{"compound": "InAl7N8", "space_group": "Cm, No. 8", "system": "W-on-In substitution, an ordered alloy", "method": "DFT-r2SCAN", "shortest W–N bond length, q = +3 [Å]": 1.87, "displacement of W from the lattice site in charge state +3 [Å]": 0.05, "shortest W–N bond length, q = +2 [Å]": 1.91, "displacement of W from the lattice site in charge state +2 [Å]": 0.07, "shortest W–N bond length, q = +1 [Å]": 1.98, "displacement of W from the lattice site in charge state +1 [Å]": 0.14}